First-principles data

| Formula | Space group | Case | Functional | Specific surface energy [J/m²] |
|---|---|---|---|---|
| Ag2FeSnS4 | I-42m | (001) surface, ending in half a plane of Ag over 2 S, pattern: 2 of 2 that end so | r²SCAN | 0.4 |
| Ni2NbAl | Fm-3m | (111) surface, ending in half a plane of Al over Ni | r²SCAN | 2.2 |
| (1 1 1)-oriented V6MnGa surface | Pm-3 | top layer a half-occupied layer of Ga, then 3 V | r²SCAN | 2.8 |
| (1 0 0)-oriented RbIn3S5 surface | P2/m | top layer a half-occupied layer of S, then S and InS | r2SCAN+rVV10 | 0.5 |